Computed values

crystal  system  method  remark  result
TiF3* → TiF2* + F* on Si-terminated C54-TiSi2(111) (8.8 preadsorbed Si/nm²)  lateral cell area: 1.36 nm²  r²SCAN+rVV10//rev-vdW-DF2  the same calculation in rev-vdW-DF2 missed its lab check on clean surfaces' barriers  reaction barrier measured from the adsorbed reactant 0.49 eV; reverse activation energy relative to the separately adsorbed products 0.68 eV; difference in gas-referenced transition-state energy between the covered and clean surfaces (covered − clean) -0.01 eV
reaction Ir(acac)(CO)2* → Ir(CH3C(O)CC(CH3)O)(CO)2* + H* on Ir(111) precovered with 7.4 Si per nm²  1.61 nm² cell, acac: acetylacetonate  r²SCAN+rVV10//rev-vdW-DF2  the same calculation in rev-vdW-DF2 missed its lab check on clean surfaces' barriers  reaction barrier measured from the adsorbed reactant 1.33 eV; transition-state energy referenced to the vapour-phase reactant -1.46 eV; difference in gas-referenced transition-state energy between the covered and clean surfaces (covered − clean) 1.12 eV
the reaction MoF3* → MoF2* + F* on Mo(321)  -  optB88-vdW//rev-vdW-DF2  the same calculation in rev-vdW-DF2 missed its lab check  reaction barrier measured from the adsorbed reactant 0.10 eV
CF2O* dissociation to CFO* + F* at the (110) surface of tungsten  -  RPBE//rev-vdW-DF2  the saddle is mainly another motion than the bond's breaking  reaction barrier measured from the adsorbed reactant 0.10 eV; transition-state energy referenced to the vapour-phase reactant -0.30 eV
the reaction CH2CCHC(CH2)OH* → CH2CCHC(CH2)O* + H* on Si-terminated PtSi(011) (axes b < a < c)  -  RPBE//rev-vdW-DF2  the barrier may be too low, as DFT didn't follow the whole path  reaction barrier measured from the adsorbed reactant 0.89 eV; transition-state energy referenced to the vapour-phase reactant -1.10 eV
the reaction RhCl(PF3)2* → Rh(PF3)2* + Cl* on Rh(111) precovered with 2.5 Cl per nm²  1.57 nm² cell  r²SCAN+rVV10//rev-vdW-DF2  the same calculation in rev-vdW-DF2 missed its lab check on clean surfaces' barriers; it may split as it lands; the slab's lower magnetic state isn't used  reaction barrier measured from the adsorbed reactant 0.09 eV
N2* → 2 N* on NH-precovered Ru(0001) (5.9 NH/nm²)  lateral cell area: 1.02 nm²  rev-vdW-DF2  this method missed its lab check on clean surfaces' barriers; the barrier may be too high, as the path starts above the reactants' lowest state  reaction barrier measured from the adsorbed reactant 1.95 eV; reverse activation energy relative to the separately adsorbed products 2.68 eV; transition-state energy referenced to the vapour-phase reactant 1.11 eV; difference in gas-referenced transition-state energy between the covered and clean surfaces (covered − clean) 0.42 eV
dissociation of SiBr4* into SiBr3* and Br* on Si-terminated hexagonal MoSi2(10-11)  -  RPBE//rev-vdW-DF2  the surface itself rearranges; the reactant is unbound in this method, so this means little  reaction barrier measured from the adsorbed reactant 0.84 eV
CH3N(CH)CH3* dissociation to CH3N(CH)CH2* + H* at the (111) surface of copper  -  rev-vdW-DF2  this method missed its lab check  reaction barrier measured from the adsorbed reactant 1.02 eV
CoI* → Co* + I* step on the (100) surface of CoSi with mixed Co/Si termination  -  RPBE//rev-vdW-DF2  -  reaction barrier measured from the adsorbed reactant 0.78 eV
CH2* dissociation to CH* + H* at the (111) surface of platinum  -  RPBE//rev-vdW-DF2  -  reaction barrier measured from the adsorbed reactant 0.27 eV
the reaction SiO* → O* + Si* on Al/Ni-terminated NiAl(110)  -  rev-vdW-DF2  this method missed its lab check  reaction barrier measured from the adsorbed reactant 0.55 eV; transition-state energy referenced to the vapour-phase reactant -1.69 eV
the reaction Mo((CH3)3CN)2(NH3)* → Mo((CH3)3CN)(NH3)* + (CH3)3CN* on Mo/N-terminated β-Mo2N(001)  -  RPBE//rev-vdW-DF2  the program warned about an electronic state  reaction barrier measured from the adsorbed reactant 1.59 eV
the reaction tmeda* → CH3N(CH3)CH2CHN(CH3)CH3* + H* on Ni/Si-terminated NiSi(010) (axes b < a < c)  tmeda: tetramethylethylenediamine  r²SCAN+rVV10//rev-vdW-DF2  the same calculation in rev-vdW-DF2 missed its lab check  reaction barrier measured from the adsorbed reactant 1.21 eV; transition-state energy referenced to the vapour-phase reactant -0.67 eV
CH2CHCH(ads) → CHCHCH(ads) + H(ads) on CoSi2(110) with mixed Co/Si termination  -  r²SCAN+rVV10//rev-vdW-DF2  the same calculation in rev-vdW-DF2 missed its lab check  reaction barrier measured from the adsorbed reactant 0.87 eV
Ta(NH2)Cl3* decomposition to TaCl3* and NH2* over the N-terminated (10-11) facet of epsilon-TaN  -  RPBE//rev-vdW-DF2  -  reaction barrier measured from the adsorbed reactant 0.39 eV
NO* dissociation to N* and O* on Ru/Si-terminated RuSi(110) (CsCl structure)  -  optB88-vdW//rev-vdW-DF2  the same calculation in rev-vdW-DF2 missed its lab check  reaction barrier measured from the adsorbed reactant 0.57 eV
fragmentation of adsorbed SiH3SiH2SiH2 into SiH3SiH2 and SiH2 adspecies on Si-terminated NbSi2(10-12)  -  rev-vdW-DF2  this method missed its lab check  reaction barrier measured from the adsorbed reactant 0.37 eV
CH2CH_ads → CH2C_ads + H_ads on silicon-terminated TaSi2(10-12)  -  r²SCAN+rVV10//rev-vdW-DF2  the same calculation in rev-vdW-DF2 missed its lab check  reaction barrier measured from the adsorbed reactant 0.98 eV
reaction Al(EtCp)* → Al* + (EtCp)* on Al-terminated RuAl(100)  -  rev-vdW-DF2  this method missed its lab check; DFT didn't follow the whole path  reaction barrier measured from the adsorbed reactant 0.27 eV; transition-state energy referenced to the vapour-phase reactant -0.72 eV
surface reaction Rh(CH2CHCH2)* → Rh(CH2CHCH)* + H* on the Si-terminated MnP-type RhSi(011) surface (axes b < a < c)  -  r²SCAN+rVV10//rev-vdW-DF2  the same calculation in rev-vdW-DF2 missed its lab check; the barrier may be too low, as DFT didn't follow the whole path  reaction barrier measured from the adsorbed reactant 1.26 eV
the reaction CH3C* → CH2C* + H* on Co(0001)  -  r²SCAN+rVV10//rev-vdW-DF2  the same calculation in rev-vdW-DF2 missed its lab check  reaction barrier measured from the adsorbed reactant 0.67 eV
the reaction Ti(NH3)F3* → Ti(NH2)F3* + H* on N/Ti-terminated TiN(100)  -  rev-vdW-DF2  this method missed its lab check  reaction barrier measured from the adsorbed reactant 0.51 eV